DFT results

Ca2Zn6Ga [P-3m1], (10-11) slab, outermost layer Ca, subsurface Zn | DFT-r2SCAN | work function: 2.62 eV
In3S4 [Fd-3m], (111) slab, outermost layer In, subsurface 3 S | DFT-r2SCAN | work function: 5.03 eV
pyrite-type CuTe2, (110) slab, outermost layer Te, subsurface CuTe | DFT-r2SCAN | work function: 4.98 eV
ZrTiNi2Cu2Al2 [P-4m2], (100) surface, ending in TiNiCuAl over ZrNiCuAl | DFT-r2SCAN | work function: 4.33 eV
ThAl3 [P63/mmc], (10-11) slab, outermost layer 2 Al, subsurface Th | DFT-r2SCAN | work function: 3.97 eV
Cu3Cr8SnS16 [R3m], (10-11) slab, outermost layer 2 S (out of 3 S), subsurface S and Cu | DFT-r2SCAN | work function: 5.56 eV
Ni3Te2Se4 [C2/m], (001) slab, outermost layer Se, subsurface Te | DFT-r2SCAN | work function: 5.15 eV
Ba6Pd2Ag [P-31m], (10-10) slab, outermost layer Ba2Pd, subsurface Ba2Pd | DFT-r2SCAN | work function: 2.31 eV